Computed values

Crystal & Symmetry & Method & Result \\
\hline
NdTl & Pm-3m & r2SCAN & bare Drude plasma energy 3.55 eV; ħω of the lowest plasmon 4.23 eV; width of the transparent window on the high-energy side of the plasmon 0.00 eV; localized surface plasmon resonance quality factor −ε$_{1}$/ε$_{2}$ at 633 nm 0.22; α$_{s}$ (opaque sample) 38 %; T$_{vis}$ of a 10 nm film 20 % \\
VRh$_{5}$Zn$_{2}$ & I4/mmm & r2SCAN & bare Drude plasma energy 4.13 eV; smallest principal value of unscreened ħω_p 4.06 eV; ħω of the lowest plasmon 21.69 eV; localized surface plasmon resonance quality factor −ε$_{1}$/ε$_{2}$ at 633 nm 0.26; α$_{s}$ (opaque sample) 29 %; T$_{vis}$ of a 10 nm film 9 % \\
VFe$_{2}$ & I4/mmm & r2SCAN & bare Drude plasma energy 4.58 eV; smallest principal value of unscreened ħω_p 4.17 eV; ħω of the lowest plasmon 7.01 eV; α$_{s}$ (opaque sample) 44 %; T$_{vis}$ of a 10 nm film 20 %; hyperbolic window width 0.00 eV \\
TiCu$_{2}$Au & F-43m & r2SCAN & bare Drude plasma energy 4.26 eV; ħω of the lowest plasmon 5.51 eV; localized surface plasmon resonance quality factor −ε$_{1}$/ε$_{2}$ at 633 nm 0.11; α$_{s}$ (opaque sample) 44 %; T$_{vis}$ of a 10 nm film 31 %; average interband ε₂ between 800 and 2500 nm 33 \\
CuAuSb$_{4}$ & P2$_{1}$/c & r2SCAN & bare Drude plasma energy 4.74 eV; smallest principal value of unscreened ħω_p 4.65 eV; ħω of the lowest plasmon 15.56 eV; localized surface plasmon resonance quality factor −ε$_{1}$/ε$_{2}$ at 633 nm 0.33; α$_{s}$ (opaque sample) 32 %; T$_{vis}$ of a 10 nm film 13 % \\
Ba$_{2}$Pd$_{6}$InSn & C2/m & r2SCAN & bare Drude plasma energy 3.04 eV; smallest principal value of unscreened ħω_p 2.54 eV; ħω of the lowest plasmon 8.67 eV; α$_{s}$ (opaque sample) 46 %; T$_{vis}$ of a 10 nm film 25 %; hyperbolic window width 0.00 eV \\
LaMg$_{3}$Pt$_{2}$ & Immm & r2SCAN & bare Drude plasma energy 3.58 eV; smallest principal value of unscreened ħω_p 2.60 eV; ħω of the lowest plasmon 11.71 eV; localized surface plasmon resonance quality factor −ε$_{1}$/ε$_{2}$ at 633 nm 0.64; α$_{s}$ (opaque sample) 34 %; T$_{vis}$ of a 10 nm film 36 % \\
SrPtCu$_{2}$ & R3m & r2SCAN & bare Drude plasma energy 5.02 eV; smallest principal value of unscreened ħω_p 3.44 eV; ħω of the lowest plasmon 6.93 eV; localized surface plasmon resonance quality factor −ε$_{1}$/ε$_{2}$ at 633 nm 0.26; α$_{s}$ (opaque sample) 43 %; T$_{vis}$ of a 10 nm film 41 % \\
Pt$_{2}$AuBi$_{8}$ & C2/m & r²SCAN+rVV10 & bare Drude plasma energy 4.59 eV; smallest principal value of unscreened ħω_p 4.20 eV; ħω of the lowest plasmon 14.93 eV; localized surface plasmon resonance quality factor −ε$_{1}$/ε$_{2}$ at 633 nm 0.72; α$_{s}$ (opaque sample) 27 %; T$_{vis}$ of a 10 nm film 18 % \\
HfZrCuIn & P4mm & r2SCAN & bare Drude plasma energy 3.56 eV; smallest principal value of unscreened ħω_p 3.27 eV; ħω of the lowest plasmon 14.33 eV; localized surface plasmon resonance quality factor −ε$_{1}$/ε$_{2}$ at 633 nm 0.22; α$_{s}$ (opaque sample) 42 %; T$_{vis}$ of a 10 nm film 31 % \\
Ti$_{3}$InC$_{2}$ MAX phase & - & r2SCAN & bare Drude plasma energy 3.45 eV; smallest principal value of unscreened ħω_p 1.97 eV; ħω of the lowest plasmon 12.77 eV; α$_{s}$ (opaque sample) 48 %; T$_{vis}$ of a 10 nm film 24 %; hyperbolic window width 0.00 eV \\
LaCoNiAs$_{2}$ & P4/nmm & r2SCAN & bare Drude plasma energy 3.65 eV; smallest principal value of unscreened ħω_p 2.71 eV; ħω of the lowest plasmon 16.26 eV; α$_{s}$ (opaque sample) 49 %; T$_{vis}$ of a 10 nm film 29 %; hyperbolic window width 0.00 eV \\
YZnAl$_{2}$ & Cmcm & r2SCAN & bare Drude plasma energy 3.10 eV; smallest principal value of unscreened ħω_p 2.56 eV; ħω of the lowest plasmon 14.08 eV; α$_{s}$ (opaque sample) 41 %; T$_{vis}$ of a 10 nm film 16 %; hyperbolic window width 0.00 eV \\
Sc2CoCu & Fm-3m & r2SCAN & bare Drude plasma energy 3.35 eV; ħω of the lowest plasmon 13.41 eV; localized surface plasmon resonance quality factor −ε$_{1}$/ε$_{2}$ at 633 nm 0.06; α$_{s}$ (opaque sample) 44 %; T$_{vis}$ of a 10 nm film 29 %; average interband ε₂ between 800 and 2500 nm 32 \\
Hf3Po2 & I4/mmm & r²SCAN+rVV10 & bare Drude plasma energy 2.99 eV; smallest principal value of unscreened ħω_p 1.17 eV; ħω of the lowest plasmon 17.77 eV; α$_{s}$ (opaque sample) 59 %; T$_{vis}$ of a 10 nm film 34 %; hyperbolic window width 0.23 eV \\
TiV$_{2}$Mo$_{3}$B$_{4}$ & Amm2 & r2SCAN & bare Drude plasma energy 3.23 eV; smallest principal value of unscreened ħω_p 3.12 eV; ħω of the lowest plasmon 23.76 eV; α$_{s}$ (opaque sample) 41 %; T$_{vis}$ of a 10 nm film 18 %; hyperbolic window width 0.00 eV \\